First-principles data

wurtzite germanium carbide, starting from the wurtzite structure | GFN1-xTB (tight binding) | volume 12.4 Å³/atom